Nb₂MoRu₄Ag (space group P4/mmm, no. 123) was studied in DFT-PBEsol, where its formation energy per atom equals 0.02 eV per atom.